With DFT (PBEsol), we obtain for GeHf2O6 [C2] a calculated minimum direct band gap of 4.441 eV.

With DFT (PBE), we obtain for Y2SbBi [R-3m] (remark: doubtful: it includes the strain energy of another functional's geometry) a formation enthalpy of -1.06 eV/atom.